According to PBEsol, Au6CuInSn8 [P-3m1] (remark: doubtful) has a N(E) within ~0.4 eV of EF of 0.358 states/eV per atom.

According to r²SCAN, a (010)-oriented surface of ScHfAu4 [C2/m] (8.8 Å thick layer) has a work function φ of 4.09 eV.